First-principles data

| formula | system | functional | remark | lower bound on log10 of the ratio of uptake rates, W(110) to HfO2, at 150 °C | lower bound on log10 of the ratio of uptake rates, W(110) to HfO2, at 250 °C | lower bound on log10 of the ratio of uptake rates, W(110) to HfO2, at 350 °C | maximum log10 ratio of uptake rates, W(110) over HfO2, at 150 °C (upper bound) | maximum log10 ratio of uptake rates, W(110) over HfO2, at 250 °C (upper bound) | maximum log10 ratio of uptake rates, W(110) over HfO2, at 350 °C (upper bound) |
|---|---|---|---|---|---|---|---|---|---|
| clean W(110) surface versus an a-HfO2 surface with 6.7 OH groups per nm² | initial uptake of tetrakis(dimethylamido)hafnium after the inhibitor bis(dimethylamino)dimethylsilane (100 Pa; a full layer wherever it stays), precursor pressure of 10 Pa | transition-state theory on rev-vdW-DF2//r2SCAN+rVV10 (no better than guessing on published processes) | this method missed its lab check on sticking probabilities; first steps on ideal surfaces, not a film's selectivity; one patch of a glass that a learned potential made; the limits are for a further step that takes 1 s or no time; this approach missed its lab check on selectivity; uptake on HfO2 is rough; uptake on W(110) may be too high | -9.0 | -7.2 | -5.9 | -1.5 | -1.0 | -0.7 |